First-principles data

crystal  symmetry  method  shear modulus [GPa]  Young's modulus [GPa]  Poisson ratio  density [g/cm³]  hydrostatic bulk modulus [GPa]  universal anisotropy index
Mg4CuIn3  P4/mmm  r²SCAN  17.3  46.8  0.35  5.04  52.0  1.2
LaFeIn5  P4/mmm  r²SCAN  36.2  90.3  0.25  7.47  59.8  0.05
SrCaCuGeSi2  Fmmm  r²SCAN  51.8  123  0.19  4.05  64.1  0.57
Dy5Ni2Sb  I4/mcm  r²SCAN  24.7  66.1  0.34  9.12  68.5  0.64
K2HfBr2Cl4  C2/m  r2SCAN+rVV10  4.9  13.4  0.36  3.58  15.9  2.1
BaMn(SO4)2  R-3  r2SCAN+U  31.8  80.5  0.27  4.05  56.1  0.94
V6PdSb  Pm-3  r²SCAN  73.7  187  0.27  7.52  134  0.21
Cd3Tl2Sb3  C2/m  r2SCAN+rVV10  14.4  38.8  0.35  7.91  43.0  1.0